[a collision-limit estimate on CCSD(T)//PBE0-D3(BJ)] gas-phase reaction MoBr2 → MoBr + Br (remark: not checked against measurements): log10 of an upper bound on the high-pressure rate constant in s⁻¹ at 200 °C = -19.8, log10 of an upper bound on the high-pressure rate constant in s⁻¹ at 300 °C = -13.6, log10 of an upper bound on the high-pressure rate constant in s⁻¹ at 400 °C = -9.3
[a collision-limit estimate on r2SCAN-D4//PBE0-D3(BJ)] the gas-phase reaction HfCl3(OH) → HfCl2(OH) + Cl (remark: not checked against measurements): log10 of an upper bound on the high-pressure rate constant in s⁻¹ at 200 °C = -39.0, log10 of an upper bound on the high-pressure rate constant in s⁻¹ at 300 °C = -29.2, log10 of an upper bound on the high-pressure rate constant in s⁻¹ at 400 °C = -22.4
[a collision-limit estimate on r2SCAN-D4//PBE0-D3(BJ)] the gas-phase reaction GeH3Me → GeH2Me + H (remark: not checked against measurements): log10 of an upper bound on the high-pressure rate constant in s⁻¹ at 200 °C = -20.7, log10 of an upper bound on the high-pressure rate constant in s⁻¹ at 300 °C = -14.0, log10 of an upper bound on the high-pressure rate constant in s⁻¹ at 400 °C = -9.4
[a collision-limit estimate on PBE0-D3(BJ)] gas-phase reaction V(O)H3 → V(O)H2 + H (remark: not checked against measurements): log10 of an upper bound on the high-pressure rate constant in s⁻¹ at 200 °C = -4.2, log10 of an upper bound on the high-pressure rate constant in s⁻¹ at 300 °C = -0.4, log10 of an upper bound on the high-pressure rate constant in s⁻¹ at 400 °C = 2.2
[a collision-limit estimate on PBE0-D3(BJ)] gas-phase reaction SiH3(CF3) → SiH3 + CF3 (remark: not checked against measurements): log10 of an upper bound on the high-pressure rate constant in s⁻¹ at 200 °C = -18.1, log10 of an upper bound on the high-pressure rate constant in s⁻¹ at 300 °C = -11.7, log10 of an upper bound on the high-pressure rate constant in s⁻¹ at 400 °C = -7.3
[a collision-limit estimate on PBE0-D3(BJ)] gas-phase reaction Cu(nacnac)(vtms) → Cu(nacnac) + SiMe3(vinyl), nacnac: N,N'-dimethyl-2,4-pentanediiminato, vtms: vinyltrimethylsilane (remark: not checked against measurements): log10 of an upper bound on the high-pressure rate constant in s⁻¹ at 200 °C = 3.8, log10 of an upper bound on the high-pressure rate constant in s⁻¹ at 300 °C = 6.6, log10 of an upper bound on the high-pressure rate constant in s⁻¹ at 400 °C = 8.6
[a collision-limit estimate on ωB97M(2)//PBE0-D3(BJ)] gas-phase reaction Cu(hfac)(OH2) → Cu(hfac) + H2O, hfac: hexafluoroacetylacetonato (remark: not checked against measurements): log10 of an upper bound on the high-pressure rate constant in s⁻¹ at 200 °C = 6.7, log10 of an upper bound on the high-pressure rate constant in s⁻¹ at 300 °C = 8.4, log10 of an upper bound on the high-pressure rate constant in s⁻¹ at 400 °C = 9.6
[a collision-limit estimate on CCSD(T)//PBE0-D3(BJ)] the gas-phase reaction Si(tBu)(NMe2)3 → Si(NMe2)3 + tBu (remark: not checked against measurements): log10 of an upper bound on the high-pressure rate constant in s⁻¹ at 200 °C = -15.6, log10 of an upper bound on the high-pressure rate constant in s⁻¹ at 300 °C = -9.2, log10 of an upper bound on the high-pressure rate constant in s⁻¹ at 400 °C = -4.8